Simulation summary

Task: estimate the DFT-LDA result for a nanosheet of MgCdCl₄ (+4% in-plane uniaxial strain perpendicular to the shortest lattice vector).
Answer: valence band maximum below the vacuum level 8.16 eV

Task: estimate the r2SCAN meta-GGA result for a nanosheet of Zr₂S₃Se (using the Sn₂S₃Se cell parameters) (remark: doubtful).
Answer: valence band maximum below the vacuum level 6.41 eV

Task: estimate the DFT (PBEsol) result for a nanosheet of PbSeO₃ (biaxial strain ε∥ = +0.75%).
Answer: valence band maximum below the vacuum level 5.99 eV

Q: What does r2SCAN meta-GGA give for a nanosheet of ZrSn₃S₈?
A: The valence band maximum below the vacuum level is 6.97 eV.

Task: estimate the PBEsol+SOC result for a sheet of W2SSe3 (remark: doubtful).
Answer: valence band maximum below the vacuum level 5.22 eV

Task: estimate the HSE06@PBE result for a nanosheet of Mo₂S₃Te.
Answer: valence band maximum below the vacuum level 5.63 eV

Task: estimate the HSEsol result for a nanosheet of As₄Se₄BrClI₂ (uniaxial ε = +0.75% along the shortest lattice translation).
Answer: valence band maximum below the vacuum level 5.89 eV

Task: estimate the DFT-LDA result for a nanosheet of Sb₂S₃.
Answer: valence band maximum below the vacuum level 5.57 eV